DFT results

Crystal	Space group	Method	Electronic permittivity by r2SCAN
PON	C2	r2SCAN	2.72